Simulation summary

Calculations on a Zn atom (bonded to 4 O; to 5 O without the defect; 3.89 Å from the defect) at an O vacancy holding one H (charge +1; as H on metal; the missing O was bonded to 3 In; nearest metals In at 1.8 Å, In at 2.1 Å, In at 3.5 Å, In at 3.6 Å and In at 3.6 Å) in amorphous In-Zn oxide (In:Zn = 2:1) with LAK on r²SCAN geometries (remark: such values missed their lab check; a learned potential made the glass; includes a lasting rearrangement of the glass) yield a quadrupole coupling C_Q of ⁶⁷Zn of 13.4 MHz. Calculations on rutile TiO2 with 2 Sc for Ti and 2 F for O in 8 formula units (lowest arrangement found, stress-free, space group P1, the ideal rutile cell's axes a ≤ b) with DFT (LDA) (remark: the same calculation in r2SCAN+rVV10 missed its lab check; the cell is polar, so this may be a frozen ferroelectric's response; undoped rutile TiO2 comes out much too soft) yield a soft-mode frequency along a of 96 cm-1, a soft-mode frequency along b of 91 cm-1, a soft-mode frequency along c of 269 cm-1, a soft-mode share of the ionic permittivity along a of 0.20, a soft-mode share of the ionic permittivity along b of 0.19 and a soft-mode share of the ionic permittivity along c of 0.40. Calculations on a surface Si atom (bonded to H, Si and Ge, and to C of the adsorbate; level with the adsorbate-free surface's top heavy atom) beside reacted ZnEt2 (split into C2H5Zn (on Ge) and C2H5 (on Si)) on H-terminated Si₀.₅Ge₀.₅(100)-(2×1) (one H per dimer atom) (at a coverage of 0.82/nm²) with r²SCAN ΔSCF on r²SCAN+rVV10 geometries (remark: its lab check passed, but had no case like this; one random arrangement of the alloy; other products may be lower) yield a core-level Si 2p3/2 binding energy (from the vacuum level of the adsorbate-free surface, calibrated to one measured line) of 104.30 eV, a core-level Si 2p3/2 binding-energy shift (relative to the substrate's own line) of 0.34 eV, an initial-state part of the Si 2p3/2 shift (relative to the substrate's own line) of -0.13 eV and a final-state (screening) part of the Si 2p3/2 shift (relative to the substrate's own line) of 0.47 eV. With r²SCAN+rVV10//rev-vdW-DF2, we obtain for the surface reaction SiClN(C(CH₃)(NCH₃))(CH₃)(ads) → Me-amd(ads) + SiCl(ads) on NiSi(111) (Ni/Si termination) (Me-amd: N,N'-dimethylacetamidinate) (remark: the same calculation in rev-vdW-DF2 missed its lab check; no saddle, as the path falls straight to the products) an energy of the proposed path's top above the adsorbed reactant of 0.00 eV. Calculations on the antipolar Pbca phase of Hf₀.₅Zr₀.₅O₂ (epitaxially strained to the (001) plane of the polar phase at 0% biaxial strain, in its own lowest-energy orientation, single Hf₁₆Zr₁₆O₆₄ SQS) with DFT-r2SCAN (remark: not checked against measurements) yield a shortest edge of the pseudocubic cell of 5.029 Å, a middle edge of the pseudocubic cell of 5.051 Å and a longest edge of the pseudocubic cell of 5.267 Å. With r²SCAN+rVV10, we obtain for isolated Cu(ads) on biaxially strained Ta(110) (ε = −3%, compressive) a distance to the nearest Ta atom (at its lowest site) of 2.56 Å, a height above the clean surface's outermost atom (at its lowest site) of 1.93 Å, a Bader charge (at its lowest site) of -0.42 e and a magnitude of its Hirshfeld spin moment (at its lowest site) of 0.00 μB. With transition-state theory on optB88-vdW//r²SCAN+rVV10, we obtain for the reaction HfI4 → HfI3* + I* on bare Cu(111) surface (surface cell area 0.88 nm², p = 10 Pa) (remark: r2SCAN+rVV10 missed its lab check on sticking probabilities) a Arrhenius activation energy of the reaction from the adsorbed state (250 °C) of 0.14 eV, a log10 of the rate constant of the reaction from the adsorbed state in s⁻¹ (250 °C) of 11.0, a log10 of the reverse rate constant in s⁻¹ (250 °C) of 10.3 and a log10 of the forward rate per site in s⁻¹, ignoring the reverse reaction (250 °C) of 3.9. Calculations on the gas-phase dissociation Ir(PMe3) → Ir + PMe3 with CCSD(T)//ωB97X-D3(BJ) (remark: not checked against measurements; includes a large, rough spin-orbit shift) yield a bond dissociation energy at 0 K of 2.84 eV. With optB88-vdW//rev-vdW-DF2, we obtain for the loss of one H atom from adsorbed COOH to the Rh(211) surface, leaving CO₂* and H* (remark: the same calculation in rev-vdW-DF2 missed its lab check) an activation barrier from the adsorbed reactant of 0.90 eV. Calculations on F substituting for Se at an intrinsic stacking fault (ISF) on (111) in ZnSe in F4̄3m (defect charge of +1) with DFT-r2SCAN yield a Bader charge of F (on the site nearest the fault plane) of -0.80 e, a distance from F to its nearest atom (on the site nearest the fault plane) of 2.016 Å, a Bader charge of F (far from the fault) of -0.80 e and a distance from F to its nearest atom (far from the fault) of 2.011 Å. Calculations on N,N-dimethylaniline adsorbed on amorphous HfO2 with 6.7 OH per nm² (1.19 nm² cell, gas at 10 Pa) with transition-state theory on ωB97M-V//r²SCAN+rVV10 (remark: not checked against measurements; one patch of a glass that a learned potential made) yield a log10 of the equilibrium fractional coverage by the intact molecule, ignoring reactions (250 °C) of -2.2. With ωB97M-V/C-PCM//B3LYP-D4, we obtain for the aqueous reaction HOOCCOOH + Zn(OH)(OIn(OH)2(H2O))(H2O)2 → Zn(OH)(OC(O)(C(O)(OH)))(H2O)2 + In(OH)3(H2O) (un-ionized molecules at 1 M in pure water, without explicit solvation) (remark: checked against only a few measurements) a Gibbs energy of reaction at 25 °C of 21.5 kJ/mol. With r²SCAN-D4//ωB97X-D3(BJ), we obtain for gaseous MoCl3(NH2) (name: amidotrichloromolybdenum) (remark: the singlet is spin-contaminated, so the true gap is probably about twice this) an electronic energy of the singlet relative to the triplet of 0.33 eV. With ωB97X-D3(BJ), we obtain for gaseous Si(SH)4⁻ (doublet, anion of: tetrakis(sulfanyl)silane) a Hirshfeld charge on the Si atom of 0.06 e, a least positive Hirshfeld charge on one sulfanyl ligand of -0.30 e, a most positive Hirshfeld charge on one sulfanyl ligand of -0.22 e, a Hirshfeld spin population on the Si atom of 0.47, a lowest Hirshfeld spin population on one sulfanyl ligand of 0.04 and a highest Hirshfeld spin population on one sulfanyl ligand of 0.22. Calculations on a vacancy of S next to a vacancy of S in zinc-blende ZnS in F-43m (in its lowest form at each charge) with DD-r²SCAN (remark: not checked against measurements) yield a lowest principal value of the elastic dipole (positive if it expands the crystal) (charge -2, Fermi level at the valence band top) of -26.2 eV, a middle principal value of the elastic dipole (positive if it expands the crystal) (charge -2, Fermi level at the valence band top) of -22.2 eV and a highest principal value of the elastic dipole (positive if it expands the crystal) (charge -2, Fermi level at the valence band top) of -16.3 eV. With rev-vdW-DF2, we obtain for a cluster of 3 Ni atoms on a MoSe₂ monolayer (putative global minimum, unreacted with the surface) (remark: the same calculation in r2SCAN+rVV10 missed its lab check; rests on an intact structure that is metastable against reacting with the surface; the program warned about an electronic state) a binding energy per atom against free atoms (positive if bound) of 3.05 eV.